Computed values

r²SCAN+rVV10 predicts that CdCr2SeS3 (Imm2) has a heat of formation of -1.0 eV/atom.

r²SCAN predicts that YZr2Sn (No. 123) has a mean energy for a set of vacant lattice sites of 1.46 eV.

r²SCAN+D4 gives SbTeSe4 (P2/m) a sliding energy barrier of 1.34 meV/Å^2 and a sliding barrier ΔE_slide (larger value if there are two inequivalent gaps) of 1.34 meV/Å^2.

r²SCAN predicts that Y5Cu2Bi (I4/mcm) has an average volume per atom of 26 Å3/atom.

r²SCAN gives a (112) slab of Mg7SiN6 (No. 72) an E_surf of 1.5 J/m².

PBEsol predicts that Ta3V7Si6 (No. 8) has a modulus of rigidity (G) of 118 GPa and a tensile modulus of 298 GPa.

PBEsol predicts that Hf3BN2 (No. 71) has a net magnetization of 0.0 μB/atom.

the study of a defect (r²SCAN, against HSE06's band edges) gives an Al interstitial defect (Al_i) in fergusonite LuNbO4 (No. 15) a ΔH_f of the defect at E_F = E_VBM + E_g/2 in its most favorable growth limit of -0.38 eV and an interstitial formation energy at mid-gap (elemental reference) of -2.35 eV.

HSE06+D3 gives Pm2Ga2Se (No. 166) a density ρ of 7.52 g/cm^3 and an energy above the lowest-energy combination of other phases of -61 meV/atom.

r²SCAN predicts that a (113) slab of Pd6Ag3Ge (No. 11) has an E_surf of 1.2 J/m².

r²SCAN+rVV10 gives a (110) slab of CdCN2 (No. 122) an E_surf of 0.5 J/m².

HSE06+D3 gives CrTe16Se7O56 (No. 8) an average volume per atom of 15 Å3/atom.

HSE06 predicts that BaAu2GeSe4 (No. 23) has a calculated bandgap of 1.0 eV.

r²SCAN+rVV10 predicts that C6O3N6 (No. 14) has a bulk elastic modulus of 10 GPa.

r²SCAN gives Ba2Cu2CoO2S2 (No. 139) a density ρ of 5.95 g/cm^3, an energy above the lowest-energy combination of other phases of 90 meV/atom and a cohesive energy (E_coh) of 4.67 eV/atom.

r²SCAN predicts that interstitial He in W2N3 (Cm) has a binding energy of an extra helium atom to the host lattice of -1.32 eV, a relaxation volume Ω_rel of an interstitial helium atom of 2.7 Å3 and a ΔM_tot of the cell on adding one He atom of 0.00 μ_B.